AlGaN2 (space group P4/mmm) by HSE06 (remark: doubtful: it includes the strain energy of another functional's geometry) → energy of mixing ΔE_mix (reference states: AlN and GaN, both in space group Fm3̄m) 37.38 meV atom⁻¹
AlGa3N4 (space group Pm-3m) by r²SCAN → energy of mixing ΔE_mix (reference states: AlN and GaN, both in space group Fm3̄m) 28.55 meV atom⁻¹
Al3GaN4 (space group Pm-3m) by MS2 → energy of mixing ΔE_mix (reference states: AlN and GaN, both in space group Fm3̄m) 34.46 meV atom⁻¹